formula & case & method & remark & result \\
\hline
Mo(110)-(2×1) with 0.5 ML of O in threefold hollow sites & C atom (in C3H8N; bonded to 3 H and N) of reacted Zr(NEtMe)4 (split into C9H24N3Zr (on Mo and O) and C3H8N (on Mo)), coverage = 0.55/nm2 & r²SCAN ΔSCF on r²SCAN+rVV10 geometries & its lab check passed, but had no case like this; other products may be lower & core-level C 1s binding energy (from the Fermi level, calibrated to one measured line) 284.95 eV \\
amorphous SiO2 surface at a coverage of 4.1 F atoms per nm² & C atom (bonded to 2 H and 2 C; C-C 1.52 to 1.53 Å) of intact adsorbed BuPO3H2, coverage = 0.69/nm2 & PBEsol ΔSCF on r²SCAN+rVV10 geometries & its lab check passed, but had no case like this; one small patch, and a learned potential made the glass; the surface is metastable, as it has a lower form & core-level C 1s binding energy (from the vacuum level of the adsorbate-free surface, calibrated to one measured line) 291.24 eV \\